Task: estimate the HSE06 result for SiSn (P6₃mc) (-1% (0001) biaxial strain) (remark: without LO-TO splitting).
Answer: top zone-centre optical mode 364 1/cm